Calculated properties

O vacancy with 2 Al in place of Hf and Zr beside it near the interface of orthorhombic Hf0.5Zr0.5O2(100) on amorphous SiO2, in orthorhombic Hf₀.₅Zr₀.₅O₂, 0.3 Å from interface 1 by HSE (remark: one site in one model; one charge is only metastable; this method missed its lab check) => transition level above valence band of orthorhombic Hf0.5Zr0.5O2 (0/-1) 5.75 eV